Computed values

cubic Li₇CuCo₈C₃₂O₃₂ (P4̄3m), (100) surface, spin-paired calculation
functional: r2SCAN meta-GGA
E_surf: 0.19 J/m^2

La3Ti2N6 (I4/mmm)
functional: r2SCAN meta-GGA
heat of formation: -1.63 eV per atom

orthorhombic K₇BiTe₂ (Immm)
functional: r2SCAN+rVV10
bulk modulus: 15 GPa

KMo2O4 (P-1)
functional: r2SCAN meta-GGA
bulk modulus: 98 GPa

triclinic Ba₂₄MgZr₅O₃₆ (P1̄)
functional: r2SCAN0
remark: the magnetic order is undecided
total magnetic moment per atom: 0.03 μB per atom

monoclinic AgS₂O₇ (C2/c)
functional: r2SCAN meta-GGA
heat of formation: -1.07 eV per atom

tetragonal CuGaSi₂P₄ (I4̄2m)
functional: r2SCAN meta-GGA
mean atomic volume: 18.4 Å³ per atom

trigonal CeSc₂In₉(BO₃)₁₂ (P3̄), neutral V_{O} center, O-rich
functional: r2SCAN meta-GGA
formation enthalpy: 5.90 eV

rhombohedral Li₂Fe₃Ni₁₈B₆ (R3̄m), (0001) surface
functional: r2SCAN meta-GGA
remark: on the FeNi6 side of (0001), O next to Fe and Ni, H to Ni
final-state energy for H₂O dissociation onto adjacent sites (r2SCAN): -1.81 eV

cubic Na₂ZnF₄ (Fd3̄m)
functional: r2SCAN meta-GGA
Raman shift of the strongest line above 50 cm⁻¹: 488 cm⁻¹
Raman efficiency of the most intense line above 50 cm⁻¹: 9.8 10⁻⁹ per cm and steradian
Raman efficiency summed over all non-longitudinal modes above 50 cm⁻¹: 16.1 10⁻⁹ per cm and steradian
fraction of the total integrated Raman intensity in the strongest peak: 61 %
highest zone-centre vibrational wavenumber excluding the longitudinal-optical (LO) shift: 488 cm⁻¹

LiPtZn2 (Fm-3m), (110) surface, sites: 1
functional: RPA, on RPBE's structures
remark: relaxed again to a volume 8% larger than its try's
ΔE_H* (RPA): -0.15 eV

monoclinic NiPt₆Ga₂ (C2/m)
functional: r2SCAN meta-GGA
heat of formation: -0.37 eV per atom

2H delafossite YCuO₂, (101̄0) surface
functional: r2SCAN meta-GGA
E_vac − E_VBM: 4.85 eV

LuV31C31H (C2/m)
functional: r2SCAN meta-GGA
mean atomic volume: 9.0 Å³ per atom

monoclinic NbSbO₄ (C2/c)
functional: r2SCAN meta-GGA
ρ_calc: 5.84 g/cm^3
E_hull (compound itself excluded from the hull): 106 meV per atom
cohesive energy (E_coh): 5.56 eV per atom
experiment: NbSbO4 (stibiocolumbite, Pna21): density 5.68 g/cm³

Be2SbI (I-42d)
functional: r2SCAN meta-GGA
ρ_calc: 4.58 g/cm^3
E_hull (compound itself excluded from the hull): 219 meV per atom
cohesive energy (E_coh): 2.89 eV per atom

orthorhombic BaCuInS₃ (Cmcm), elements: metals
functional: r2SCAN meta-GGA
ΔE for the lowest-energy site swap of two unlike atoms: 1.00 eV

Ag12Cd6Sn4MoSiTe12Se12 (C2)
functional: r2SCAN+rVV10
heat of formation: -0.26 eV per atom

Hf2V4Al3C3 (C2/c), neutral C vacancy
functional: r2SCAN meta-GGA
change in total supercell magnetisation on introducing a vacancy: 0.00 μB

orthorhombic Cu₂FeS₃ (Pnma)
functional: r2SCAN meta-GGA
bulk modulus: 71 GPa

triclinic Sn₂W₈Se₁₃S₁₆ (P1̄)
functional: r2SCAN+rVV10
bulk modulus: 38 GPa

tetragonal Ru₂GaAlGe (I4mm)
functional: r2SCAN-L
ρ_calc: 8.83 g/cm^3
DOS at the Fermi level: 0.14 per eV per atom

monoclinic NaSr₅GeSe₅ (Cm)
functional: HSE06 hybrid DFT
calculated minimum direct band gap: 1.99 eV
calculated band gap including spin-orbit coupling: 1.94 eV

tetragonal Ta₂Co₂AlGe (P4̄m2)
functional: r2SCAN meta-GGA
ρ_calc: 10.41 g/cm^3
E_hull (compound itself excluded from the hull): 185 meV per atom
cohesive energy (E_coh): 5.77 eV per atom
DOS at the Fermi level: 0.92 per eV per atom